Simulation summary

Q: What does HISS give for MnP-type nickel monosilicide (+0.75% [010] uniaxial strain)?
A: The computed electronic band gap is 0.00 eV.
In experiments on unstrained NiSi (Pnma), the band gap is 0 eV (metallic, no gap).

Q: What does HSE06 give for MgCdZn2Te2S2 [P2]?
A: The computed electronic band gap is 1.88 eV.

Q: What does r2SCAN give for scandium bismuth selenide (ScBiSe) [I4/mmm, no. 139]?
A: The computed electronic band gap is 0.00 eV.

Task: estimate the r2SCAN result for ZrGeO4 (zirconium germanate) [Cmmm, no. 65] (-1.5% [100] uniaxial strain).
Answer: computed electronic band gap 2.01 eV